First-principles data

ZrTiV2Mo4N8 (C2/m) was studied in r2SCAN+SOC (remark: doubtful: it includes the strain energy of another functional's geometry), where its formation energy equals -0.93 eV/atom.